Simulation summary

Task: estimate the r2SCAN result for the (010) surface of SrFe2O4 (space group Cmc21).
Answer: surface energy per unit area 1.27 J/m2

Q: What does r2SCAN give for the (012) surface of MgSi (space group P21/m)?
A: The surface energy per unit area is 0.74 J/m2.